DFT results

r2SCAN+SOC run on BiInS (space group Pnma) finished: spin splitting of the valence band = 0.00 meV, valence-band spin-splitting constant = 0.00 eV Å, conduction-band spin splitting = 0.00 meV, spin-splitting parameter α of the conduction band = 0.00 eV Å
DFT (r2SCAN) run on In3NO3 (space group R-3m) finished: occupation n_2p per N atom = 4.2, mean energy of the filled nitrogen 2p states measured from the valence band edge = -1.74 eV